DFT results

Compound	Space group	Theory	DOS near E<sub>F</sub> (about ±0.4 eV) [states/eV per atom]	Near-E<sub>F</sub> spin polarization [%]	Largest local magnetic moment (spin contribution) [μB]
FeInO<sub>4</sub> (iron indium oxide)	P2<sub>1</sub>/c	vdW-DF-cx	0.316	-6.04	2.196